Simulation summary

formula	space group	theory	remark	heat of formation [eV/atom]
Ca₃CdF₈	Cmmm, orthorhombic	AM05	-	-3.60
WSn2ReS8	P3m1	r²SCAN+rVV10	doubtful: it includes the strain energy of another functional's geometry	-0.39
BeO₂Zn	P3m1, trigonal	DFT (PBE)	-	-1.92
KAgO	I4/mmm	RPBE	doubtful: it includes the strain energy of another functional's geometry	-0.74
Al₃Ru₂	I4/mmm, tetragonal	DFT (LDA)	doubtful: it includes the strain energy of another functional's geometry	-0.65
Hf₂O₆Ti	P-3m1, trigonal	SevenNet-0 (machine-learned potential)	-	-3.29
BiNaO₆Zr₂	R3, rhombohedral	DFT (PBEsol)	-	-2.65
C₂SiV	P3m1, trigonal	DFT (PBEsol)	-	0.06
Ta2Nb2CN3	P-6m2	AM05	doubtful: it includes the strain energy of another functional's geometry	-0.91
GeNbCSn	Pmm2	MACE-MPA-0 (machine-learned potential)	doubtful: it relaxed to a cell whose proportions differ from the given one's by over 8%	0.40
InGa5N3Sb3	Cm	rSCAN	doubtful: it includes the strain energy of another functional's geometry	-0.08
NbSb₂Ta	Imm2, orthorhombic	PET-MAD-S 1.6 (machine-learned potential)	-	-0.08